DFT results

Calculations on monoclinic Br4O3U2 (No. 12) with r2SCAN+rVV10 yield a volume of 28.4 Å3/atom.
With r²SCAN, we obtain for a random alloy of Ta2O4.667Se0.333 (C2/c) (remark: The cell didn't keep the structure that is given, since its atoms moved up to 0.9 Å from their sites, so its values are those of a distorted form) a volume of 12.7 Å3/atom.
With r2SCAN+rVV10, we obtain for a randomly mixed alloy of Mo0.25Pt0.75Se2 (No. 164) a volume of 21.8 Å3/atom.
With r2SCAN+rVV10, we obtain for HgCdSeS (R3m) a volume of 27.0 Å3/atom.
Calculations on hexagonal Pt2SbTe2 (No. 194) with r2SCAN+rVV10 yield a volume of 23.2 Å3/atom.
With r²SCAN, we obtain for a randomly mixed alloy of Ca1.75Y0.25Ru2O7 (No. 227) a volume of 12.0 Å3/atom.
With r²SCAN, we obtain for trigonal Ba3O9Sn2Ti (No. 164) a volume of 13.6 Å3/atom.
With r²SCAN, we obtain for monoclinic Nb2O9Sr4 (No. 15) a volume of 14.4 Å3/atom.